First-principles data

With rev-vdW-DF2, we obtain for H at a subsurface interstitial site of Al-terminated NiAl(100) (the most weakly bound atom of an adsorbed layer of 10.6 H atoms/nm² (7 per cell), with the others left on the surface, most stable site 2.15 to 4.3 Å deep) a lowest of the three H normal-mode frequencies in a rigid host of 652 1/cm, a H vibrational frequency (second highest of three modes, frozen lattice) of 685 1/cm and a highest of the three vibrational frequencies of H (host atoms fixed) of 1583 1/cm.
Calculations on H at a subsurface interstitial site of Al-terminated Al3Ti(110) (the most weakly bound atom of an adsorbed layer of 10.0 H atoms/nm² (7 per cell), with the others left on the surface, most stable site up to 2.15 Å deep) with rev-vdW-DF2 yield a lowest of the three H normal-mode frequencies in a rigid host of 608 1/cm, a H vibrational frequency (second highest of three modes, frozen lattice) of 805 1/cm and a highest of the three vibrational frequencies of H (host atoms fixed) of 1420 1/cm.
With rev-vdW-DF2, we obtain for the transition state for diffusion of H into the Si-terminated hexagonal MoSi2(10-11) surface (the most weakly bound atom of an adsorbed layer of 9.8 H atoms/nm² (7 per cell), with the others left on the surface, between its most stable site up to 2.15 Å deep and that 2.15 to 4.3 Å deep) a smaller of the two hydrogen normal-mode frequencies transverse to the reaction path with the host immobilized of 1186 1/cm and a H vib. freq. (fixed host, higher of 2 modes ⊥ to path) of 1782 1/cm.
With r2SCAN meta-GGA, we obtain for one hydrogen atom introduced into the amorphous Cu60Zr40 structure (in one cell, at the most stable site, with nearby atoms Zr 2.05, Zr 2.06, Zr 2.13, Zr 2.15 Å away) (remark: a learned potential made the glass) a lowest of the three normal-mode frequencies of hydrogen in a rigid host of 1040 1/cm, a second-highest of the three vibrational frequencies of H in the frozen host of 1105 1/cm and a highest of the three H vibrational frequencies with host atoms fixed of 1176 1/cm.
Calculations on the saddle point for H migration into the Mo(100) surface (the most weakly bound atom of an adsorbed layer of 10.1 H atoms/nm² (8 per cell), with the others left on the surface, between its most stable site on the surface and that up to 2.15 Å deep) with rev-vdW-DF2 (remark: the saddle leads to a state with another adatom moved) yield a smaller of the two hydrogen normal-mode frequencies transverse to the reaction path with the host immobilized of 1547 1/cm and a H vib. freq. (fixed host, higher of 2 modes ⊥ to path) of 1723 1/cm.